* ordered Hf0.5Zr0.5Cl4 in P2, +0.75% biaxial strain parallel to (001): r2SCAN+D3(BJ) maximum first-shell Hf–neighbour separation r_max 2.636 Å, strain perpendicular to the (001) plane -0.291 %
* HfIr2NiSi4 in Pm, -0.8% biaxial strain parallel to (010): DFT-PBE maximum first-shell Hf–neighbour separation r_max 3.213 Å, strain perpendicular to the (010) plane 0.810 %
* HfSiO4 in P21, -1% biaxial strain in the (001) plane: DFT-PBEsol maximum first-shell Hf–neighbour separation r_max 1.947 Å, strain perpendicular to the (001) plane -0.016 %
* Sc2Hf5ZrN2 in Amm2, -1.5% biaxial strain parallel to (100): DFT-PBEsol maximum first-shell Hf–neighbour separation r_max 2.379 Å, strain perpendicular to the (100) plane 1.105 %
* HfTi2VO8 in Cm, -1.5% biaxial strain parallel to (001): DFT-PBE maximum first-shell Hf–neighbour separation r_max 2.385 Å, strain perpendicular to the (001) plane 1.306 %
* ordered Hf0.25Ti0.75O2 in Cm, at 20 gigapascals: DFT-PBE maximum first-shell Hf–neighbour separation r_max 2.471 Å, volumetric strain -12.41 %
* Hf3CoNiSi3 in Amm2, +0.8% biaxial strain parallel to (001): DFT-PBE maximum first-shell Hf–neighbour separation r_max 3.450 Å, strain perpendicular to the (001) plane -0.844 %
* ordered Hf0.25Ti0.75Si in Pmmm, at 7.5 gigapascals: DFT-r2SCAN maximum first-shell Hf–neighbour separation r_max 2.866 Å, volumetric strain -5.102 %
* Hf2CoPtSi4 in Pm, +1.5% biaxial strain parallel to (001): DFT (LDA) maximum first-shell Hf–neighbour separation r_max 3.141 Å, strain perpendicular to the (001) plane -1.296 %
* Sn2HfGeSi2N8 in Cm, uniaxially strained by -0.8% along [001]: DFT-PBEsol maximum first-shell Hf–neighbour separation r_max 2.225 Å, average strain perpendicular to the loading direction 0.168 %
* TiHf2NbC4 in C2/m, +1.6% biaxial strain parallel to (100): DFT-r2SCAN maximum first-shell Hf–neighbour separation r_max 2.328 Å, strain perpendicular to the (100) plane -0.797 %
* HfTaSe4 in C2/m, -2% biaxial strain in the (001) plane: PBE+D3(BJ) maximum first-shell Hf–neighbour separation r_max 2.652 Å, strain perpendicular to the (001) plane 1.201 %
* HfTi5N6 in C2/m, +0.8% biaxial strain parallel to (010): DFT (LDA) maximum first-shell Hf–neighbour separation r_max 2.174 Å, strain perpendicular to the (010) plane -0.482 %
* HfSnSe3Te in Cm, +2% biaxial strain parallel to (100): PBE+D3(BJ) maximum first-shell Hf–neighbour separation r_max 2.966 Å, strain perpendicular to the (100) plane -2.180 %
* HfTiN2 in Pmmn, at 1.5 GPa: DFT-PBE maximum first-shell Hf–neighbour separation r_max 2.234 Å, volumetric strain -0.568 %
* ordered Hf0.5Zr0.5O2 in Pmmn, +1.6% biaxial strain parallel to (001): DFT (LDA) maximum first-shell Hf–neighbour separation r_max 2.337 Å, strain perpendicular to the (001) plane -0.619 %
* HfTaC2 in P2/m, uniaxially strained by +3.6% along [100]: DFT-PBE maximum first-shell Hf–neighbour separation r_max 2.363 Å, average strain perpendicular to the loading direction -0.760 %
* Hf4CN3 in Cmmm, +2% biaxial strain parallel to (100): DFT-r2SCAN maximum first-shell Hf–neighbour separation r_max 2.354 Å, strain perpendicular to the (100) plane -1.161 %
* PbHf3Se8 in Cmmm, uniaxially strained by +0.75% along [010]: DFT-PBEsol maximum first-shell Hf–neighbour separation r_max 2.746 Å, average strain perpendicular to the loading direction -0.143 %
* HfNb5N6 in C2/m, uniaxially strained by -0.75% along [100]: DFT-PBE maximum first-shell Hf–neighbour separation r_max 2.225 Å, average strain perpendicular to the loading direction 0.252 %
* HfTiV2O8 in Pm, -3% biaxial strain parallel to (001): DFT-PBEsol maximum first-shell Hf–neighbour separation r_max 2.115 Å
* Hf2TiS6 in C2/m, +1% biaxial strain in the (001) plane: r2SCAN+D3(BJ) maximum first-shell Hf–neighbour separation r_max 2.554 Å, strain perpendicular to the (001) plane -0.429 %
* ordered Zr0.75Hf0.25O2 in Pmm2, uniaxially strained by -1.5% along [100]: DFT-PBEsol maximum first-shell Hf–neighbour separation r_max 2.069 Å, average strain perpendicular to the loading direction 0.523 %
* AgCrHfS4 in P2/m, +0.8% uniaxial strain along [100]: DFT-PBEsol maximum first-shell Hf–neighbour separation r_max 2.513 Å, average strain perpendicular to the loading direction -0.234 %
* Hf2ZrTiN4 in P2/m, -1% biaxial strain in the (001) plane: DFT-PBEsol maximum first-shell Hf–neighbour separation r_max 2.247 Å, strain perpendicular to the (001) plane 0.877 %
* HfTiSi2 in Pmc21, -2.4% uniaxial strain along [100]: DFT-PBEsol maximum first-shell Hf–neighbour separation r_max 2.865 Å, average strain perpendicular to the loading direction 0.763 %
* LiBiHf2O6 in C2/m, +0.8% biaxial strain parallel to (001): DFT-PBE maximum first-shell Hf–neighbour separation r_max 2.103 Å, strain perpendicular to the (001) plane -0.779 %
* Hf3MoN2 in Amm2: DFT-PBE maximum first-shell Hf–neighbour separation r_max 2.252 Å
* Hf2Ta3C5 in C2/m, uniaxially strained by -1% along [010]: DFT-PBE maximum first-shell Hf–neighbour separation r_max 2.308 Å, average strain perpendicular to the loading direction 0.148 %
* HfGeSi2O8 in Imm2, at 20 gigapascals: DFT-PBEsol maximum first-shell Hf–neighbour separation r_max 2.016 Å, volumetric strain -6.736 %
* ordered Zr0.5Hf0.5Cu in Pmma, at 4 gigapascals: DFT-PBE maximum first-shell Hf–neighbour separation r_max 3.269 Å, volumetric strain -3.044 %
* HfNbTi2Si4 in Pmmm, at 2.5 gigapascals: DFT-PBEsol maximum first-shell Hf–neighbour separation r_max 2.895 Å, volumetric strain -1.716 %